Simulation summary

ordered Ge0.75Si0.25 (space group C2/m), +0.5% [100] uniaxial strain | r2SCAN | length of lattice vector a 26.12 angstrom | unit-cell parameter b 3.967 angstrom | c lattice constant 6.860 angstrom | mass density 4.614 g/cc | average nearest-neighbor distance 2.412 angstrom | minimum distance from Si to its nearest neighbors 2.368 angstrom
MgNb2S4 (space group Imm2), at a pressure of 4 GPa | r2SCAN | length of lattice vector a 3.325 angstrom | unit-cell parameter b 13.14 angstrom | c lattice constant 5.698 angstrom | mass density 4.514 g/cc | average nearest-neighbor distance 2.471 angstrom | ⟨d_NN⟩ (Nb site, 6-fold coordination) 2.478 angstrom
InGa6As7 (space group R3m), -1.6% biaxial strain parallel to (0001) | HSE06 | length of lattice vector a 3.989 angstrom | c lattice constant 70.13 angstrom | mass density 5.451 g/cc | average nearest-neighbor distance 2.453 angstrom | minimum distance from As to its nearest neighbors 2.441 angstrom | distance from As to its farthest first-shell neighbor 2.627 angstrom
TaW2ReS8 (space group Cm), +2% [001] uniaxial strain | r2SCAN+D3(BJ) | length of lattice vector a 24.66 angstrom | unit-cell parameter b 3.216 angstrom | c lattice constant 5.661 angstrom | mass density 7.532 g/cc | average nearest-neighbor distance 2.408 angstrom | minimum distance from S to its nearest neighbors 2.393 angstrom